DFT results

| Formula | Case | Method | Remark | Result |
|---|---|---|---|---|
| SiHOC(CH3)(CHC(CH3)(O))(ads) → SiOC(CH3)(CHC(CH3)(O))(ads) + H(ads) on Mo(110) | - | rev-vdW-DF2 | not checked against measurements | ΔE_r (each adsorbed species calculated separately) -0.14 eV |
| AlH2(N(CH3)3)(ads) → AlH(N(CH3)3)(ads) + H(ads) on Co(0001) | - | RPBE//rev-vdW-DF2 | this method puts whole depositions too far uphill | ΔE_r (each adsorbed species calculated separately) -0.15 eV |
| the reaction Al(C2H5)I2* → Al(C2H5)I* + I* on Al-terminated θ-CuAl2(001) | - | RPBE//rev-vdW-DF2 | this method puts whole depositions too far uphill | ΔE_r (each adsorbed species calculated separately) 0.08 eV |
| H-terminated Si(001)-(2×1) except at the reaction site | reaction BH3(g) → BH2* + H* (dissociative adsorption) at neighbouring atoms of two dimers in one row (bare Si and bare Si), 2.36 nm² simulation cell | ωB97M-V//r2SCAN+rVV10 | not checked against measurements | E(product) − E(separated reactants) -2.61 eV |
| C2H5(ads) → CH3(ads) + CH2(ads) on C54-phase TiSi2(111) with Si termination | - | r2SCAN+rVV10//rev-vdW-DF2 | not checked against measurements | ΔE_r (each adsorbed species calculated separately) 0.28 eV |
| pristine Ru(0001) | reaction HfCl4 → HfCl3* + Cl* at a full inhibitor layer of pyridine (bound by pyridine → pyridine*; 2.5 per nm²), less one molecule per cell,, 1.57 nm² periodic slab model | optB88-vdW//r2SCAN+rVV10 | not checked against measurements; the inhibitors move aside, over an unknown barrier | energy change of reaction from isolated reactants to adsorbed products -2.71 eV |
| splitting of adsorbed SiH2N(CH3)2 into adsorbed SiHN(CH3)2 and one hydrogen adatom on the silicon-terminated (10-11) plane of hexagonal MoSi2 | - | rev-vdW-DF2 | not checked against measurements; the surface itself rearranges | ΔE_r (each adsorbed species calculated separately) -0.53 eV |
| surface dissociation step CH3CCH3* + * → CH3CCH2* + H* on Co/Si-terminated CoSi(100) | - | optB88-vdW//rev-vdW-DF2 | not checked against measurements | ΔE_r (each adsorbed species calculated separately) -0.14 eV |
| surface step CH2CCHCH* + O* → CH2CCHC* + OH* on the (111) face of rhodium | - | RPBE//rev-vdW-DF2 | not checked against measurements | ΔE_r (each adsorbed species calculated separately) 0.31 eV |
| pristine W(110) | reaction C4H12NSi* + H2O → C4H13NSi + OH* at a full inhibitor layer of bis(dimethylamino)dimethylsilane (bound by SiMe2(NMe2)2 → SiC4H12N* + C2H6N*; 1.3 per nm²), 1.48 nm² periodic slab model | r2SCAN+rVV10 | this method missed its lab check on layers' densities and losses | overall reaction energy, separated reactants to separated products 1.22 eV; overall energy change from isolated reactants to isolated products (with annealing of the surface) 1.06 eV |
| pristine Cu(111) | reaction Mo(MeCp)(CO)2(NO) → Mo(MeCp)(CO)2* + NO* (Mo(MeCp)(CO)2(NO) = dicarbonyl(methylcyclopentadienyl)(nitrosyl)molybdenum), 0.88 nm² periodic slab model | rev-vdW-DF2//r2SCAN+rVV10 | not checked against measurements; a structure isn't fully relaxed | energy change of reaction from isolated reactants to adsorbed products -0.70 eV |
| amorphous SiO2 with 4.1 Si-CH3 groups/nm² | reaction RuO4 → RuO4 (which only trades O with the surface, and is left with no bond to it), 1.45 nm² periodic slab model | rev-vdW-DF2//r2SCAN+rVV10 | not checked against measurements; a product has no bond to the surface, and might desorb; may include the release of crowding strain; one patch of a glass that a learned potential made; other bonds change too; the slab may have a lower form | energy change of reaction from isolated reactants to adsorbed products -0.25 eV |
| TiN (100), bare | reaction [C2H3O2]* + MoOCl4 → Cl* + [C2H3O2]MoOCl3* at a full inhibitor layer of acetic acid (bound by AcOH → C2H3O2* + ½ H2; 5.6 per nm²), 1.78 nm² periodic slab model | rev-vdW-DF2//r2SCAN+rVV10 | not checked against measurements | energy change of reaction from isolated reactants to adsorbed products -1.16 eV |
| Ir(CH2CHCH2)3* dissociation to Ir(CH2CHCH2)2(CH2CCH2)* + H* at the (111) surface of iridium | - | RPBE//rev-vdW-DF2 | this method puts whole depositions too far uphill | ΔE_r (each adsorbed species calculated separately) -1.73 eV |
| formation of SiI2* and Me-amd* from SiI2N(C(CH3)(NCH3))(CH3)* on the Ni-terminated (100) facet of δ-Ni2Si (indexed with b < a < c) | Me-amd: N,N'-dimethylacetamidinate | rev-vdW-DF2 | not checked against measurements; a bond is so stretched that an adsorbate may be little more than its pieces | ΔE_r (each adsorbed species calculated separately) -0.50 eV |
| reaction Ru(Me-amd)(CO)* → Ru(CO)* + Me-amd* on Al-terminated RuAl(100) | Me-amd: N,N'-dimethylacetamidinate | RPBE//rev-vdW-DF2 | this method puts whole depositions too far uphill | ΔE_r (each adsorbed species calculated separately) -0.52 eV |
| methylated silica glass (SiCOH) with three Si atoms for every two methyl groups (simulation cell Si27C18O45H54) | reaction Si-O + NH3 → Si-NH2 + H-O of one molecule with one Si-O bond, at a typical Si–O–Si linkage of 139°, breaking bond 1.61 Å, target Si bonded to 4 O, leaving O to 2 Si | PBE0-D3(BJ) on r2SCAN+rVV10 geometries | the same calculation in r2SCAN+rVV10 missed its lab check on reaction energies; the glass is a bond-switching model | energy of the product minus that of the free molecule plus the empty glass 0.71 eV |
| amorphous Si2N2O with 1.7 NH2, 3.4 OH and 3.4 NH per nm² | reaction N-H* + Hf(NMe2)4 → N-Hf(NMe2)3* + HNMe2 (Hf(NMe2)4 = tetrakis(dimethylamido)hafnium), 1.18 nm² cell | r2SCAN+rVV10 | not checked against measurements; its edge-sharing tetrahedra may be unusually reactive; one patch of a glass that a learned potential made; the slab has a lower form | energy change of reaction from isolated reactants to adsorbed products -1.74 eV; overall reaction energy, separated reactants to separated products -1.28 eV; reaction energy for desorption of the gaseous product 0.46 eV |
| hydrogenated amorphous silicon carbonitride (SiCN:H) with 39% H (modelled as Si36N22C28H54) | reaction Si-CH3 + HBr → Si-Br + CH4 of one molecule with one Si-CH3 bond, at one 1.86 Å bond picked as typical, with the attacked Si bonded to 2 N and 2 C, and the leaving C to 3 H and 1 Si at angles of 110°, 111° and 112° to the bond | r2SCAN on r2SCAN+rVV10 geometries | the same calculation in r2SCAN+rVV10 missed its lab check on reaction energies; the glass is a bond-switching model | ΔE_r (free gas + empty glass → reacted glass + free gaseous byproduct, < 0 if favorable) -1.17 eV |
| 4H-SiC(000-1) with single-bilayer steps and hydrogen passivation everywhere but the reaction site | reaction CH3* + H* → CH4(g) (recombinative desorption) at two neighbouring atoms of a step's edge (Si-CH3 and Si-H), 2.62 nm² simulation cell | r2SCAN+rVV10 | not checked against measurements; a state with two lone dangling bonds may have a lower, spin-polarized form; a structure isn't fully relaxed; its electronic state is in doubt | E_rxn to fully separated products 2.75 eV; energy of reaction to the adsorbed products (desorption not included) 2.60 eV; energy cost of desorbing the gaseous product from the surface 0.15 eV |
| a-SiN:H with 20 at.% H (Si44N62H26 model) | reaction Si-H + NH3 → Si-NH2 + H2 of one molecule with one Si-H bond, one typical 1.48 Å bond, first coordination shell of the target Si: 1 × H at 1.48 Å and 3 × N at 1.71, 1.75, 1.75 Å, leaving H 1-fold coordinated by Si | r2SCAN on r2SCAN+rVV10 geometries | the same calculation in r2SCAN+rVV10 missed its lab check on reaction energies; the glass is a bond-switching model | ΔE_r (free gas + empty glass → reacted glass + free gaseous byproduct, < 0 if favorable) -0.25 eV |
| the reaction SiH3OCH3* → CH3O* + SiH3* on Si-terminated TaSi2(10-12) | - | optB88-vdW//rev-vdW-DF2 | not checked against measurements | ΔE_r (each adsorbed species calculated separately) -0.43 eV |
| a-Si3N4 surface model with 4.3 NH2 sites and 4.3 NH sites per nm² | etch step (*N)2SiF2 + H2O(g) → (*N)SiF2(OH) + *NH (H2O breaking the Si-N back bond; once the site has reacted with 1 HF; the site also has a dative bond to *NH), at the Si that starts bonded to F at 1.64, F at 1.68, N at 1.86, N at 1.96 and N at 1.97 Å, whose 1.96 Å bond breaks, 1.16 nm² cell | r2SCAN+rVV10 | not checked against measurements; one patch of a glass that a learned potential made; one site of one small amorphous model; other bonds change too; the surface is metastable, as it has a lower form | energy change on forming the product from the separated reactants at the most favourable site identified -4.00 eV |
| reaction NbH2(Cp)* → NbH2* + (Cp)* on Si-terminated NbSi2(10-12) | - | optB88-vdW//rev-vdW-DF2 | this method puts whole depositions too far uphill; the surface itself rearranges | ΔE_r (each adsorbed species calculated separately) 1.87 eV |
| cyclo[C(C)CCHCHCH]* -> CCHCHCHCC* on Al/Ni-terminated NiAl(110) | - | RPBE//rev-vdW-DF2 | not checked against measurements | ΔE_r (each adsorbed species calculated separately) -0.09 eV |
| the reaction Ni(C2H5)Cl* + H* → NiCl* + C2H6* on Ni(111) | - | r2SCAN+rVV10//rev-vdW-DF2 | this method puts whole depositions too far uphill | ΔE_r (each adsorbed species calculated separately) 0.32 eV |
| otherwise clean silicon (001)-(2×1) surface whose top atomic layer is germanium | reaction SiHCl2* → SiCl2* + H* (decomposition of an adsorbed fragment; the group's H moves to a surface Ge atom that is two bonds from its site, and its Si atom bonds to a surface Ge atom that is three or more bonds from its site) at the two atoms of one dimer (Ge-SiHCl2 and Ge-H), 2.36 nm² simulation cell | RPBE//r2SCAN+rVV10 | not checked against measurements; a bare dimer is flat rather than buckled in some state | energy of the products relative to the reactants 1.63 eV; best-site reaction energy to the product, among the sites sampled -0.08 eV |
| bare Pt(111) | reaction aniline → C6H6N* + H* (by C-H scission), 1.07 nm² cell | rev-vdW-DF2//r2SCAN+rVV10 | not checked against measurements; its electronic state is in doubt | ΔE, separated reactants → adsorbed products, annealed surface -1.25 eV |
| strained Si0.75Ge0.25(001)-(2×1):H, lattice-matched in plane to Si (strain −1.0%) | reaction SiH2(g) + H* → SiH3* (insertion in a surface bond) at a surface Si atom, 2.36 nm² simulation cell | RPBE//r2SCAN+rVV10 | not checked against measurements; a structure isn't fully relaxed; one random arrangement of the alloy | E(product) − E(separated reactants) -2.48 eV |
| Co(CO)2(ads) → Co(CO)(ads) + CO(ads) on CoSi2(111) with Si termination | - | rev-vdW-DF2 | this method puts whole depositions too far uphill | ΔE_r (each adsorbed species calculated separately) -0.40 eV |
| CHC* → C2* + H* on the Si-terminated Mo5Si3(110) surface | - | RPBE//rev-vdW-DF2 | not checked against measurements | ΔE_r (each adsorbed species calculated separately) 0.93 eV |
| disordered RuO2 layer on Ru(0001), with 3.8 OH per nm² (a model of ruthenium's native oxide) | reaction SiMe3(NMe2) → C5H14NSi* + H* (by C-H scission; SiMe3(NMe2) = (dimethylamino)trimethylsilane), 1.57 nm² cell | rev-vdW-DF2//r2SCAN+rVV10 | not checked against measurements; its electronic state is in doubt; one patch of a glass that a learned potential made | energy change of reaction from isolated reactants to adsorbed products -1.94 eV |